DFT results

Within r2SCAN+rVV10, Cr on Hf's site in 1T-HfS2 (P-3m1) is found to have an unpaired-electron count n_unp at a net charge of -1 of 3 and a μ_Cr in the PAW sphere at defect charge state q = -1 of 2.73 μB.